Simulation summary

| Compound | Space group | Theory | Formation energy per atom [eV per atom] |
|---|---|---|---|
| TaAu3 | Pmmn | SevenNet-0 (machine-learned potential) | -0.07 |
| Na9NTe3 | Pm-3m | PET-OMat-S (machine-learned potential) | -0.58 |
| CaLiSeF | P4/nmm | PBEsol | -2.45 |
| Zn2In2S2Se3 | P-3m1 | LDA | -0.53 |